Simulation summary

With r2SCAN+rVV10, we obtain for rhombohedral InGeTe (R-3m) an interband ε2 at 0.5 eV of 1.1, an interband ε2 at 0.75 eV of 1.0, an interband ε2 at 1 eV of 1.8, an interband ε2 at 1.25 eV of 2.4, an interband ε2 at 1.5 eV of 2.6 and an interband ε2 at 2 eV of 4.4.
Calculations on rhombohedral InZr2P3O12 (R-3c) with r2SCAN shifted to the HSE06 gap yield a refractive index at 589 nm (E ⊥ c) of 1.79 and a n (E ∥ c, λ = 589 nm) of 1.82.
With r2SCAN+rVV10, we obtain for monoclinic TaHf2Te6 (C2/m) a reflectivity for light of wavelength 450 nm of 27 %, a reflectivity for light of wavelength 550 nm of 24 %, a reflectivity for light of wavelength 633 nm of 40 % and a reflectivity for light of wavelength 650 nm of 43 %.
Calculations on NiS2O6F2 (P-3) with GW (G₀W₀@r2SCAN) yield a computed E_gap of 7.1 eV.